{"compound": "V2MoGe2Si4", "space_group": "C2", "system": "at 6 GPa", "method": "DFT (PBEsol)", "near-Fermi-level density of states (DOS, window half-width ≈ 0.2 eV) [states/eV per atom]": 0.495}
{"compound": "Pd4Ni4Si3Ge", "space_group": "I4mm", "method": "MN15-L", "near-Fermi-level density of states (DOS, window half-width ≈ 0.4 eV) [states/eV per atom]": 0.180}
{"compound": "yttrium(III) sulfide", "space_group": "Fddd", "system": "-2% biaxial strain in the (001) plane", "method": "DFT (PBEsol)", "electron effective mass [m_e]": 0.40}
{"compound": "Ir5Cu", "space_group": "P4/mmm", "system": "on the lattice of Ni5Cu", "method": "SCAN", "near-Fermi-level density of states (DOS, window half-width ≈ 0.2 eV) [states/eV per atom]": 0.586}
{"compound": "MnCo2Ga3", "space_group": "P4/mmm", "method": "HSEsol", "calculated bandgap [eV]": 0.00}
{"compound": "YMnPdGe2", "space_group": "I-4m2", "method": "PET-OMat-S (machine-learned potential)", "ΔH_f [eV per atom]": -0.64}
{"compound": "Mg3Zn3S2Se4", "space_group": "Cm", "method": "DFT (PBEsol)", "ΔH_f [eV per atom]": -0.99}
{"compound": "Ba2MgSO6", "space_group": "Fm-3m", "method": "SevenNet-0 (machine-learned potential)", "volume [Å³ per atom]": 12.6}
{"compound": "K2AuAgTe2", "space_group": "C2/m", "method": "DFT (PBEsol)", "ΔH_f [eV per atom]": -0.56}
{"compound": "AgCuHgGeTe4", "space_group": "I-4", "system": "+1.6% uniaxial strain along [110]", "method": "DFT (r2SCAN)", "volume [Å³ per atom]": 30.5}
{"compound": "PZO", "space_group": "P4mm", "method": "DFT (r2SCAN)", "remark": "doubtful", "calculated bandgap [eV]": 2.60}
{"compound": "CsScS2", "space_group": "R-3m", "method": "MACE-MPA-0 (machine-learned potential)", "ΔH_f [eV per atom]": -1.68}